DFT results

crystal	space group	case	functional	remark	result
B substituting for Si at the Σ3 (112)[1-10] symmetric tilt grain boundary in fluorite CoSi2	-	solute coverage 2.89 atoms/nm²	LAK + Landauer transport	the same calculation in r2SCAN missed its lab check on pure metals' clean boundaries; may not be converged	excess specific resistance relative to the clean boundary 0.16 fΩ m²; specific resistance (resistance × area) 1.97 fΩ m²; mean electron reflection probability 61.3 %; area-normalized Landauer conductance 0.3118 ×10¹⁵ S/m²
gaseous 2-C4F6⁺	-	doublet, cation of: hexafluoro-2-butyne	ωB97X-D3(BJ)	-	shortest carbon–fluorine bond length 1.310 Å; longest C–F bond distance 1.322 Å; shortest C–C bond 1.245 Å; C-C bond length (max.) 1.534 Å
monoclinic HfO2	P21/c	Sr on Hf's site, net spin 1 μB at charge -1 and 0 μB at charge -2	HISS	one charge is never the lowest (negative U); such values missed their lab check	free-to-bound emission linewidth at 0 K (electron capture in charge state -1) 0.65 eV
amorphous InGaZnO4 (cooled at 3 K/ps)	-	O atom (bonded to 1 In, 1 Ga and 1 Zn at 1.87 to 2.09 Å), defect-free, quenched sample 7	DFT (r2SCAN)	such values missed their lab check; a learned potential made the glass	¹⁷O quadrupolar coupling constant C_Q 4.38 MHz; η (EFG) 0.31
aqueous cleavage of the B-N bond of B(OH)2-NHB(NH2)2 (a cluster model of boron nitride) by HF with H3O⁺	-	3 additional explicit water molecules, 1 M preassociated etchant, associative pathway	PBE0-D3(BJ)/SMD//B3LYP-D4	this method missed its lab check	relative free energy of the product complex (PC) at 25 °C, with the sum of the isolated reactants set to zero -47.7 kJ/mol
TiClBr⁻ formation by electron attachment to gas-phase TiClBr2 with loss of a neutral bromine atom	-	-	ωB97M-V//ωB97X-D3(BJ)	not checked against measurements; unsure, as CCSD(T) disagrees; a ground state's spin is unsure	thermochemical onset at 0 K 2.27 eV
a-In–Ga–Zn–O with cation ratio In:Ga:Zn = 1:1:2	-	Zn atom (bonded to 3 O; to 4 O without the defect; 1.61 Å from the defect) at an O vacancy (charge 0; the missing O was bonded to 1 Ga and 2 Zn; nearest metals Ga at 1.5 Å, Zn at 1.6 Å, Zn at 2.0 Å, Zn at 3.5 Å and Zn at 3.6 Å)	LAK on r2SCAN geometries	such values missed their lab check; a learned potential made the glass	⁶⁷Zn quadrupole coupling constant (C_Q) 18.6 MHz
Si substituting for Rh at the Σ3 (111)[1-10] symmetric tilt grain boundary in CsCl-type RhAl	-	substituting on the most open Rh site, one solute atom per 0.61 nm²	DFT (r2SCAN)	not checked against measurements; the solute relaxes over 1 Å off that site	segregation energy relative to a substitutional site in bulk RhAl (negative = favorable segregation) -0.91 eV
gaseous Ge(SH)3	-	name: tris(sulfanyl)germanium	CCSD(T)//ωB97X-D3(BJ)	not checked against measurements	IE_v 7.97 eV; adiabatic ionisation energy 6.98 eV; vertical EA 2.10 eV; adiabatic electron affinity 2.88 eV; E(neutral) − E(anion) at the anion's equilibrium geometry 3.62 eV
Cu	Fm-3m	substitutional Ta-Cl pair (both on Cu sites), 4.58 Å pair in a 108-site cell, parent sites 4.37 Å apart, 2 host atoms common to both first shells	DFT (r2SCAN)	this method missed its lab check on indium's pairs in Cu and Ag; the interaction reaches far, so further shells and periodic images may matter	binding energy (positive for attraction) 0.079 eV
fluorite-type PtGa2	-	r2SCAN-relaxed structure	LAK + Boltzmann transport with a constant mean free path	not checked against measurements	transverse orbital magnetoresistance ratio averaged over three axes for field times mean free path of 100 T nm 0.40 %; transverse orbital magnetoresistance ratio averaged over three axes for field times mean free path of 1000 T nm 14 %; ordinary (orbital) longitudinal magnetoresistance averaged over three axes at a field–mean-free-path product of 100 T nm 0.38 %; ordinary (orbital) longitudinal magnetoresistance averaged over three axes at a field–mean-free-path product of 1000 T nm 10 %
a-Si3N4 with 4.3 NH2/nm² and 4.3 NH/nm²	-	reaction Ru(tmm)(CO)3 → Ru(tmm)(CO)2* + CO (Ru(tmm)(CO)3 = tricarbonyl(trimethylenemethane)ruthenium) at a full inhibitor layer of butylamine (bound by BuNH2 → C4H11N*; 1.7 per nm²), less one molecule per cell,, 1.16 nm² supercell, gas pressure 10 Pa	transition-state theory on r2SCAN+rVV10	not checked against measurements; a lower path may exist; an unconfirmed saddle; its edge-sharing tetrahedra may be unusually reactive; one patch of a glass that a learned potential made; other bonds change too; the slab has a lower form; the top may be a constrained point on the way into the layer; with estimated vibrations	Arrhenius activation energy of the reaction from the adsorbed state at 250 °C 1.57 eV; log₁₀ of the Arrhenius prefactor for the surface reaction starting from the adsorbed state, in s⁻¹, at 250 °C 13.3; log10 of the rate constant from the adsorbed state in s⁻¹ at 250 °C -1.8; log10 kr (reverse reaction, kr in s⁻¹) at 250 °C 4.7; log10 of the fraction of impinging molecules that react at 250 °C -13.3